First-principles data

With SevenNet-0 (machine-learned potential), we obtain for a sheet of ScSbSeTe2 (remark: without LO-TO splitting) a highest optical phonon frequency at Γ of 202 cm⁻¹.